DFT results

* hexagonal PmAl₃ (P6₃/mmc, no. 194): r²SCAN with the coupling to phonons r2SCAN Sommerfeld coefficient 4.10 mJ/(mol K²)
* cubic La₂Y₂Rh₃ (I2₁3, no. 199): r²SCAN with the coupling to phonons r2SCAN Sommerfeld coefficient 15.19 mJ/(mol K²)
* trigonal Tm₃N₂S (P-3m1, no. 164): r²SCAN with the coupling to phonons r2SCAN Sommerfeld coefficient 2.88 mJ/(mol K²)
* orthorhombic Pr₂Cu₂Ge₃ (Cmcm, no. 63): r²SCAN with the coupling to phonons r2SCAN Sommerfeld coefficient 3.87 mJ/(mol K²)
* trigonal ZrNb₂C₃ (P-3m1, no. 164): r²SCAN with the coupling to phonons r2SCAN Sommerfeld coefficient 6.64 mJ/(mol K²)
* BaPd2Ga (Pmmn): r²SCAN with the coupling to phonons r2SCAN Sommerfeld coefficient 3.78 mJ/(mol K²)
* hexagonal ScNbGaC (P6₃mc, no. 186): r²SCAN with the coupling to phonons r2SCAN Sommerfeld coefficient 3.44 mJ/(mol K²)
* rhombohedral ZrNbC₂ (R-3m, no. 166): r²SCAN with the coupling to phonons r2SCAN Sommerfeld coefficient 4.67 mJ/(mol K²)
* tetragonal TmPt₇Sb₂ (I4/mmm, no. 139): r²SCAN with the coupling to phonons r2SCAN Sommerfeld coefficient 7.52 mJ/(mol K²)
* tetragonal YPt₇Ge₂ (I4/mmm, no. 139): r²SCAN with the coupling to phonons r2SCAN Sommerfeld coefficient 7.29 mJ/(mol K²)
* orthorhombic Y₃HgS (Pnma, no. 62): r²SCAN with the coupling to phonons r2SCAN Sommerfeld coefficient 7.11 mJ/(mol K²)
* BaPd5Ge3 (Cmcm): r²SCAN with the coupling to phonons r2SCAN Sommerfeld coefficient 11.84 mJ/(mol K²)
* monoclinic Rh₄GeAs₃ (Pm, no. 6): r²SCAN with the coupling to phonons r2SCAN Sommerfeld coefficient 11.75 mJ/(mol K²)
* tetragonal Hf₄ZrC₅ (I4/m, no. 87): r²SCAN with the coupling to phonons r2SCAN Sommerfeld coefficient 3.35 mJ/(mol K²)
* rhombohedral SmThN₂ (R-3m, no. 166): r²SCAN with the coupling to phonons r2SCAN Sommerfeld coefficient 3.77 mJ/(mol K²)
* Ta3Te2 (I4/mmm): r²SCAN with the coupling to phonons r2SCAN Sommerfeld coefficient 8.42 mJ/(mol K²)
* monoclinic Hf₅TaC₄ (C2/m, no. 12): r²SCAN with the coupling to phonons r2SCAN Sommerfeld coefficient 18.27 mJ/(mol K²)
* monoclinic Ti₅VC₅ (C2/m, no. 12): r²SCAN with the coupling to phonons r2SCAN Sommerfeld coefficient 13.12 mJ/(mol K²)
* cubic CaSmGa₄ (F-43m, no. 216): r²SCAN with the coupling to phonons r2SCAN Sommerfeld coefficient 9.86 mJ/(mol K²)
* monoclinic NaBa₃O₂ (P2₁/m, no. 11): r²SCAN with the coupling to phonons (remark: relaxed again into space group Cmcm) r2SCAN Sommerfeld coefficient 11.66 mJ/(mol K²)
* monoclinic HfTi₄N₄ (C2/m, no. 12): r²SCAN with the coupling to phonons r2SCAN Sommerfeld coefficient 21.94 mJ/(mol K²)
* cubic Y₃Ni₆Ga₂ (Im-3m, no. 229): r²SCAN with the coupling to phonons r2SCAN Sommerfeld coefficient 21.64 mJ/(mol K²)
* Pd6HgTe2 (I-4m2): r²SCAN with the coupling to phonons r2SCAN Sommerfeld coefficient 19.17 mJ/(mol K²)
* monoclinic Sc₃SbTe₂ (C2/c, no. 15): r²SCAN with the coupling to phonons r2SCAN Sommerfeld coefficient 11.33 mJ/(mol K²)
* hexagonal ZrReGe (P-62m, no. 189): r²SCAN with the coupling to phonons r2SCAN Sommerfeld coefficient 2.09 mJ/(mol K²)
* HfZr4N5 (I4/m): r²SCAN with the coupling to phonons r2SCAN Sommerfeld coefficient 13.94 mJ/(mol K²)
* Hf3ZrN4 (Pm-3m): r²SCAN with the coupling to phonons r2SCAN Sommerfeld coefficient 10.94 mJ/(mol K²)
* tetragonal Hf₂Si (I4/mcm, no. 140): r²SCAN with the coupling to phonons r2SCAN Sommerfeld coefficient 3.58 mJ/(mol K²)
* rhombohedral Ti₄WC₅ (R-3m, no. 166): r²SCAN with the coupling to phonons r2SCAN Sommerfeld coefficient 7.31 mJ/(mol K²)
* rhombohedral Zr₄CN₃ (R-3m, no. 166): r²SCAN with the coupling to phonons r2SCAN Sommerfeld coefficient 9.15 mJ/(mol K²)
* V2RhC (P63/mmc): r²SCAN with the coupling to phonons r2SCAN Sommerfeld coefficient 10.34 mJ/(mol K²)
* hexagonal AlZr₃N₂ (P6₃/mmc, no. 194): r²SCAN with the coupling to phonons r2SCAN Sommerfeld coefficient 7.82 mJ/(mol K²)